crystal & space group & case & method & remark & a$_{iso}$(²⁷Al) [MHz] & ²⁷Al anisotropic hyperfine constant b (A∥ = a + 2b) [MHz] \\
\hline
θ-aluminum oxide & C2/m & pair made of a vacant Al site and a Hf-on-Al substitution (VAl–HfAl), charge -1, spin 1/2, on the Al site with 4 O at a mean 1.77 Å and the Al site with 6 O at a mean 1.93 Å, about Cs symmetry, nucleus: Al with 4 O at 1.75 to 1.80 Å, 3.13 Å from the atom with the most spin, mean of 2 alike & DD-PBE0 on HSE06 geometries & the isotropic part lacks core polarization & -1.12 & 0.59 \\
wurtzite aluminum nitride & - & pair made of a H interstitial defect and a Mg-on-Al substitution ($\mathrm{H_{i}}$–$\mathrm{Mg_{Al}}$), charge -1, spin 1/2, about Cs symmetry, nucleus: Al with 4 N at 1.84 to 1.91 Å, 3.9 Å from the atom with the most spin, mean of 2 alike & r2SCAN on HSE06 geometries & this charge is never the stable one; the isotropic part lacks core polarization & 45.4 & 4.02 \\
ordered Hf$_{0.5}$Zr$_{0.5}$O$_2$ & Pc & pair made of a C-on-O substitution and an Al-on-Hf substitution (CO–AlHf), polar orthorhombic phase, Hf and Zr in alternate (001) planes, charge 0, spin 1/2, on the O site with 2 Hf and 1 Zr at a mean 2.11 Å, about C1 symmetry, nucleus: Al with 3 O at 1.77 to 1.85 Å and 1 C at 1.93 Å, part of the defect, 1.93 Å from the atom with the most spin & DD-PBE0 on HSE06 geometries & the isotropic part lacks core polarization & -47.2 & 1.83 \\